Simulation summary

MnKFrBr4 [No. 11] by r²SCAN+U+rVV10 -> VB1–VB2 splitting in the spin channel of the VBM 0.16 eV
Y<sub>3</sub>CaSr<sub>4</sub>Te<sub>8</sub> [R-3m] by r²SCAN+rVV10 -> unscreened free-electron (Drude) plasma energy 3.37 eV, smallest principal value of unscreened ħω_p 3.07 eV, lowest plasmon energy ħω_pl 1.44 eV, energy width of the transparent range above the plasmon 1.44 eV, solar absorptance α<sub>s</sub> (opaque) 69 %, visible light transmittance of a 10 nm film 86 %
ScLa<sub>6</sub>Se<sub>8</sub> [Fm-3m] by r²SCAN+rVV10 -> abs. cross section per particle volume (small sphere in water, 400–700 nm) 11 μm²/μm³, abs. cross section per particle volume (small sphere in water, 700–1350 nm) 28 μm²/μm³
TlCsSiF<sub>6</sub> [P312] by DFT-r2SCAN -> in-plane electron effective mass m*<sub>ab</sub> 2.4 mₑ, electron effective mass along [001] 0.54 mₑ